First-principles data

Calculations on N_O in a-InGaZnO4 (mean over sites) with HISS (remark: a learned potential made the glass; not checked against measurements, and a related check on crystals missed; a single hole may be bound too weakly) yield a donor ionization energy (+/0) of 1.55 eV, a charge-state transition level (0/-) under the CBM of 1.11 eV, a charge-state transition level (+/0) referenced to the VBM of 1.84 eV and an acceptor ionization energy (0/-) of 2.29 eV. Calculations on atomic hydrogen adsorbed on iridium (111) with CO preadsorbed at 5.6 per nm² (1.61 nm² cell) with optB88-vdW//rev-vdW-DF2 (remark: the same calculation in rev-vdW-DF2 missed its lab check on clean surfaces; the clean surface's cell may differ in width) yield an adsorption energy penalty vs. the clean surface (positive = weaker binding) of 0.05 eV. Calculations on SiF3CH3* → SiF2CH3* + F* on the Si-terminated tetragonal MoSi2(112) surface with harmonic transition-state theory on RPBE//rev-vdW-DF2 yield a log10 of the reverse rate constant in s⁻¹ at 300 °C, per site at unit coverages of -5.4 and a log₁₀ of the surface reaction probability per collision from the gas phase at 300 °C of -16.2. Calculations on a substitutional Cr impurity at the Si site in 4H-SiC (4H polytype, charge -1, spin 3/2, on the quasi-cubic site of Si, about Cs symmetry, nucleus: Si with 4 C at 1.86 to 1.91 Å, 3.13 Å from the atom with the most spin) with DD-PBE0 on HSE06 geometries (remark: the isotropic part lacks core polarization) yield a ²⁹Si a_iso of -13.7 MHz and an axial component b of the ²⁹Si hyperfine tensor (A∥ = a + 2b) of -0.79 MHz.